First-principles data

At the OFR2 level, ZrTi₂TaN₄ [P2/m, no. 10] (remark: doubtful: it includes the strain energy of another functional's geometry) shows a formation energy per atom of -1.74 eV per atom.
According to DFT-PBEsol, infinite-layer LaNiO₂ ((001) biaxial strain, ε = -1.6%) has a mean atomic volume of 12.4 Å^3/atom.
At the DFT-PBEsol level, Fr₂KInH₂F₄ [I4/mmm, no. 139] shows a bulk modulus K of 30 GPa.
At the DFT-PBEsol level, V₆CuAu [Pm3̄, no. 200] (remark: doubtful) shows a D(E) averaged from about 0.2 eV below to about 0.2 eV above EF of 1.656 states/eV per atom.
According to mBEEF, YCo₂SiAs [I4mm, no. 107] has a theoretical band gap Eg of 0.00 eV.
According to PET-OMat-S (machine-learned potential), Pd₂Te₂SeS [Pm, no. 6] has a mean atomic volume of 22.0 Å^3/atom.
According to HSEsol, Ge4AsP3 [I4mm] (at 6 GPa) has a mean atomic volume of 16.8 Å^3/atom.
According to v2-sregTM, YInW₂O₈ [P3̄m1, no. 164] (remark: doubtful: the result may owe much to the strain of another method's geometry) has a theoretical band gap Eg of 4.22 eV.